First-principles data

A (110) slab of GdLa15O24 (C2) (O-terminated, with LaO beneath, from the bulk band edges) was studied in r2SCAN meta-GGA, where its IP equals 4.53 eV.